Simulation summary

| Crystal | Space group | System | Functional | Electron work function [eV] | experiment |
|---|---|---|---|---|---|
| CuMg₂Ca₂ | - | (11-20)-oriented slab, about 8 Å thick (on the ordered crystal's own axes), with Sr for the outermost Ca | DFT-PBEsol | 3.10 | - |
| Ta₃Hf₂ | - | (001)-oriented slab, about 9 Å thick ({433} on the underlying cubic axes), with Zr for the outermost Hf | vdW-DF2 | 3.07 | - |
| Ga₂Fe₃(11-20) surface | R-3m | 4.0 Å film | vdW-DF-cx | 4.41 | - |
| CoYGe₂(100) surface | Cmcm | 10.2 Å film | DFT (LDA) | 4.05 | - |
| ZnPd₅Pt₄(110) surface | Pmmm | 4.5 Å film | DFT-PBEsol | 5.42 | - |
| epsilon1-copper germanide(100) surface | - | 10.4 Å film | DFT-r2SCAN | 4.81 | Cu3Ge (ε1, orthorhombic, Pmmn): work function = 4.47 eV (film, epitaxial on c-plane sapphire, average, calibrated against HOPG, KPFM) |
| CrW(001) surface | Imma | 12.8 Å film | HISS+SOC | 5.05 | - |
| Al₃Ag(001) surface | P4/nmm | 15.8 Å film | DFT-HSE06 | 4.75 | - |
| Ni₂CoMoSi₅(100) surface | I-4m2 | 5.6 Å film | DFT-PBEsol | 4.72 | - |
| PdAsO4 | I41md | (110) surface, 6.9 Å film | DFT-r2SCAN | 7.34 | - |
| Ti₄CO(110) surface | I4₁md | 7.4 Å film | SOGGA | 3.24 | - |
| zirconium monotelluride | P4/nmm | free-standing 2D crystal, 2 layers | rVV10 | 3.80 | - |